DFT results

tetragonal ZnHgS2 (P-4m2, #115) was studied in MACE-MPA-0 (machine-learned potential), where its mixing energy relative to ZnS and HgS in the F-43m structure equals 20.34 meV atom⁻¹.